Computed values

With HISS, we obtain for N replacing O near the interface between an Al2O3 overlayer and GaN(0001) (amorphous Al2O3 on GaN(000-1) (N face), interface no. 2, 4.6 Å from the interface into the Al2O3, site with 3 Al nearest neighbours) (remark: one site in one model; the same calculation in HSE06 missed its lab check) a thermodynamic charge-state transition energy (+1/0) from the valence band top of GaN of 1.46 eV and a thermodynamic charge-state transition energy (0/-1) from the valence band top of GaN of 2.23 eV.
With harmonic transition-state theory on optB88-vdW//rev-vdW-DF2, we obtain for the dissociation of adsorbed AlH(CH3)2 into adsorbed AlH(CH3) and CH3 on the Al/Ni-terminated NiAl(110) surface bearing 3.7 cyclopentadienyl (Cp) per nm² (slab cell with a surface area of 1.64 nm²) (remark: the same calculation in rev-vdW-DF2 missed its lab check on clean surfaces' barriers; the layer rearranges into a higher form than its reference, and a lower one may exist; the barrier may be far too high, as the path may not begin at the reactant's lowest pose) a log10 k_fwd (s⁻¹) at 200 °C of 4.8, a log10 k_fwd (s⁻¹) at 300 °C of 6.1 and a log10 k_fwd (s⁻¹) at 400 °C of 7.0.
Calculations on an O atom (bonded to 1 In, 2 Ga and 1 Zn; 2.44 Å from the defect) at an O vacancy holding one H (charge -1; as H on metal; the missing O was bonded to 1 In, 2 Ga and 1 Zn; nearest metals Ga at 1.7 Å, Zn at 2.1 Å, In at 2.3 Å, Ga at 2.6 Å and Ga at 3.4 Å) in amorphous In-Ga-Zn oxide (In:Ga:Zn = 1:4:1) with LAK on r2SCAN geometries (remark: such values missed their lab check; a learned potential made the glass; metals trap two of the electrons, and in HSE06 such forms are almost never as stable as charge +1; includes a lasting rearrangement of the glass; the sign means little, as η is near 1) yield an electric quadrupole coupling constant C_Q of the O-17 nucleus of 1.73 MHz.
Calculations on the reaction Ru(tmm)(CO)3* → Ru(CH2C(CH)CH2)(CO)3* + H* on Al-terminated RuAl(100) precovered with 5.0 C2H5 per nm² (1.61 nm² cell, tmm: trimethylenemethane) with harmonic transition-state theory on RPBE//rev-vdW-DF2 (remark: may be too fast, as any rise to the separated fragments isn't counted; the reactant is unbound in this method, so this means little) yield a log10 k_fwd (s⁻¹) at 200 °C of -35.4, a log10 k_fwd (s⁻¹) at 300 °C of -27.2 and a log10 k_fwd (s⁻¹) at 400 °C of -21.4.
Calculations on interstitial B in wurtzite AlN (P63mc) (charge +3) with r2SCAN + T-matrix (remark: not checked against measurements; the defect's scattering is probably a little low; a charged defect's resonance can depend on the cell's size) yield a lowest resonance frequency of phonon scattering from scattering phase shifts, sharp and broad resonances alike of 5.4 THz.
With HSE06, we obtain for Sc on Si's site in Si2N2O (Cmc21) (in its lowest form at each charge) (remark: not checked against measurements) a shift of the defect formation energy on -1.5% hydrostatic volume change, q = -1, Fermi level pinned at the valence band maximum of 194 meV, a shift of the defect formation energy on +1.5% hydrostatic volume change, q = -1, Fermi level pinned at the valence band maximum of -206 meV, a ΔE_form (-2% biaxial strain, (001) plane, q = -1, E_F at VBM) of 451 meV, a ΔE_form (+2% biaxial strain, (001) plane, q = -1, E_F at VBM) of -561 meV, a change in defect formation energy at -1% strain under uniaxial stress along [100], charge state -1, Fermi level at the VBM of 133 meV and a change in defect formation energy at +1% strain under uniaxial stress along [100], charge state -1, Fermi level at the VBM of -146 meV.
With r2SCAN, we obtain for a Zn atom (with a share of the trapped electrons; neighbours O at 2.00, 2.03 and 2.06 Å; nearest metal Zn at 2.53 Å; 1.88 Å from the defect) at an O vacancy holding one H (charge -1; as H on metal; the missing O was bonded to 4 Zn; nearest metals Zn at 1.7 Å, Zn at 1.8 Å, Zn at 1.9 Å, Zn at 2.1 Å and Zn at 3.2 Å) in a-In-Zn-O (cation ratio In:Zn = 1:5) (remark: such values missed their lab check; a learned potential made the glass; it may ionize in a larger cell; metals trap two of the electrons, and in HSE06 such forms are almost never as stable as charge +1) a ⁶⁷Zn quadrupolar coupling constant C_Q of -11.5 MHz and an asymmetry η_Q of the quadrupole coupling tensor of 0.23.
Calculations on an O vacancy with added 2 Cl near the interface of SiO2 on Si(001) (model 2) (z = 0.8 Å into Si, with z = 0 at interface 1) with HISS (remark: one site in one model; includes a wider rearrangement of the stack; not checked against measurements) yield an E_b relative to 2 free Cl atoms (positive if bound), at fixed charge q = 0 of 5.30 eV, an energy released on binding 2 free Cl atoms, E_F = E_VBM of Si of 5.30 eV, an E_bind (positive = bound) referenced to 2 Cl atoms in vacuum, E_F = (E_VBM + E_CBM)/2 of Si of 5.30 eV and a binding energy vs. 2 free Cl atoms (bound if > 0), Fermi energy at the conduction-band minimum of Si of 5.30 eV.
Calculations on adsorbed PH3 on a bare β-Si3N4 (10-10) surface (molecularly adsorbed at 0.76 per nm²) with r2SCAN+rVV10 (remark: not checked against measurements) yield an electronic adsorption energy ΔE_ads, exothermic negative of -1.32 eV.
Calculations on an O atom (bonded to 1 In and 2 Ga; 3.90 Å from the defect) at interstitial H (charge -1; as H on metal; nearest metals Ga at 1.7 Å, In at 1.9 Å, In at 2.4 Å, Ga at 2.9 Å and Ga at 3.4 Å) in a-In-Ga-O (cation ratio In:Ga = 1:2) with r2SCAN (remark: not checked against measurements; a learned potential made the glass; usually not the lowest form at this charge; without the cell's charged background, about 0.2 eV higher per unit of positive charge; with the core hole its sign may differ) yield an O 1s binding energy shift in the initial-state approximation, relative to the O mean in the pristine film of -0.46 eV and an initial-state contribution to the O 1s binding energy shift, referenced to the same atom with no defect present of -0.06 eV.
Calculations on an O atom (in O2Ru; bonded to Ru) of reacted RuO4 (split into O2Ru (on Si) and 2 × O (on Si)) on Si(100)-(2×1):F with F–Si–Si–F dimers (θ = 0.85 nm⁻²) with r2SCAN ΔSCF on r2SCAN+rVV10 geometries (remark: not checked against measurements; other products may be lower; less sure, as electrons probably drifted into a level that the hole pulls down) yield a chemical shift ΔE_b of the oxygen 1s binding energy relative to oxygen bonded to ruthenium in RuO4 vapour of -2.83 eV and an O 1s core-level shift minus its initial-state part, relative to O bonded to Ru in gas-phase RuO4 of -3.42 eV.
With RPBE ΔSCF on r2SCAN+rVV10 geometries, we obtain for a surface Ir atom (bonded to 9 Ir, and to C of the adsorbate; 0.1 Å above the adsorbate-free surface's top heavy atom) beside the adsorbed product of the step NMe2* → MeN=CH2* + H* (earlier: NMe2 is adsorbed alone) on bare Ir(111) slab (θ = 0.98 nm⁻²) (remark: its lab check passed, but had no case like this; the product may have lower forms) an Ir 4f7/2 BE (vs. E_F, one-point calibration to experiment) of 60.51 eV and an E_B(Ir 4f7/2) − E_B(substrate Ir 4f7/2) of -0.29 eV.